DFT results

thermally activated rhodium ALD on (111)-oriented Rh with (η5-C5H5)Rh(η2-C2H4)2, HI and H2 pulsed in that order (doses: 10 Pa for 2 s then 100 Pa for 10 s then 100 Pa for 10 s, with 5 s purges) was studied in a mean-field microkinetic model on optB88-vdW//rev-vdW-DF2 (worse than guessing on published processes) (remark: this model missed its lab check; the model has no sink for the precursor's carbon, so any that stays limits growth; self-limited growth), where its net Rh deposition per ALD cycle at 400 °C equals 2.4 atoms/nm².